* BTO in Pm, No. 6, neutral Ba vacancy, 30 atoms per supercell, pure elements as reference: PBEsol (remark: doubtful) E_f 9.1 eV
* CoMnGe in P31m, No. 157, neutral Ge vacancy (next to 3 Co and 6 Mn), 27 atoms per supercell, pure elements as reference: MACE-MPA-0 (machine-learned potential) E_f 2.5 eV